We ran r2SCAN+rVV10 on hexagonal thorium ruthenium carbide ThRuC₆ (P6/mmm) and found that its ΔEf is -0.07 eV/atom.
We ran r2SCAN+D4 on pyrophyllite (AlSi₂O₅(OH)) (P1̄) and found that its net magnetic moment μ is 0.00 μ_B/atom.
We ran DFT-r2SCAN on Pt2HfGe (P63/mmc) and found that its elastic shear modulus is 58 GPa and its elastic modulus (E) is 159 GPa.
We ran HSEsol on monoclinic potassium gold sulfide KAuS₂ (C2/c) and found that its calculated smallest direct gap is 2.55 eV, its ρ is 4.52 g/cm3 and its decomposition energy (negative if stable) is 44 meV/atom.